First-principles data

Within DFT (r2SCAN), FeTe (I-4m2) (remark: the magnetic order is undecided) is found to have a maximum magnetic moment on an individual atom of 3.27 μ_B and a μ0M of 0.00 T. As measured, FeTe (P4/nmm) has an ordered moment of 2 μB (for Fe).

Sn₄S₅ (I4/m) was studied in r²SCAN+rVV10, where its plasma energy (minimum over polarisation directions) equals 3.38 eV, its intermediate-to-maximum principal plasma frequency ratio equals 0.77, its solar absorption efficiency of a flat surface equals 56 %, its visible light transmittance of a film 200 nm thick equals 1 %, its Q_LSP (−ε′/ε″) at 555 nm equals 0.00 and its power reflection coefficient at 555 nm equals 40 %.

SrSb₂Te₈Se₂ (C222₁) was studied in HSEsol, where its calculated bandgap energy equals 0.87 eV.

Within r²SCAN+rVV10, ZnMoN2 (P63mc) is found to have a shear elastic modulus of 125 GPa and a modulus of elasticity in tension of 323 GPa.

Within DFT (r2SCAN), BaSi(PO₄)₂ (C2/m) is found to have a net magnetization of 0.00 μB/atom.

Within derived from AMSET without the carriers' screening of phonons (r²SCAN's bands fitted to HSE06's, with spin-orbit coupling), and from the phonons' Boltzmann equation (r²SCAN), CaSnN₂ (Fd3̄m) (temperature: 300) is found to have a peak p-type ZT at 600 K with the lattice thermal conductivity scaled from 300 K of 0.19.

Within DFT (LDA), Al₂B₃ (R3̄m) is found to have a net magnetization of 0.00 μB/atom.

Within hybrid DFT (HSE06), wurtzite MnO is found to have a calculated Eg^dir of 1.99 eV.

Ti₂AsSe (P6₃/mmc) was studied in r²SCAN+rVV10, where its ΔHf equals -1.15 eV/atom.

wurtzite ZnO (P6₃mc) was studied in DFT (r2SCAN), where its bulk modulus B0 equals 150 GPa. In experiments on it, the bulk modulus is 143 GPa (wurtzite).

Ti2Zn2N (P-3m1) was studied in DFT (r2SCAN), where its electrical resistivity of a square nanowire 8 nm wide at 300 K (r2SCAN) equals 34.1 micro-ohm cm.

Within DFT (r2SCAN), V₅Si₃ (P6₃/mcm) is found to have a density of 5.36 g/cm³, a cohesive energy per atom of 5.25 eV/atom and a density of states at the Fermi level of 0.557 per eV per atom. Experiment gives it a density of 5.27 g/cm³ (hexagonal, Mn5Si3 type, phase marked (C) in the table).

PdBe₂ (Fd3̄m) was studied in DFT (PBEsol), where its bulk modulus B0 equals 174 GPa.

Within r²SCAN+U, averaged at 300 K, Tl₂CoMnO₆ (R3) is found to have a mean hole effective mass mh* of 1.40 m0.

KNa5V2O2S6 (P21/m) (temperature: 300) was studied in Boltzmann equation in r²SCAN, where its mean fractional phonon linewidth at T = 300 K from r²SCAN Boltzmann transport calculations equals 8.57 %.

Sn(PO₄)F (Pnma) was studied in r²SCAN+rVV10, where its bulk modulus B0 equals 72 GPa.

Within DFT (r2SCAN), Sc₂Os₃Al (101̄2) (P6₃/mmc) is found to have an E_surf of 2.16 J m-2.

Within r²SCAN+rVV10, K₅Se₃ (I4/m) is found to have a density of 2.92 g/cm³, an E_hull (compound itself excluded from the hull) of -11 meV atom⁻¹ and a cohesive energy per atom of 2.85 eV/atom.

Within DFT (r2SCAN), zeta-Ti₄N₃ (101̄4) is found to have an E_surf of 2.20 J m-2.

Within DFT (r2SCAN), GaVO₄ (I4̄) is found to have a cell volume per atom of 19.4 Å³/atom.

Within DFT (r2SCAN), LiAg3 (Pm-3m) is found to have a net magnetization of 0.00 μB/atom.

Within r²SCAN+rVV10, HgZrHSCl (P3m1) is found to have a ΔHf of -1.23 eV/atom.

Within DFT (r2SCAN), Tl₂Ba₂Bi₂Mg₁₁F₃₄ (P1̄) is found to have a cell volume per atom of 13.2 Å³/atom.

Within DFT (r2SCAN), Mn₄Ni₃As₄ (1 1 0) (P4̄3m) is found to have an E_surf of 1.26 J m-2.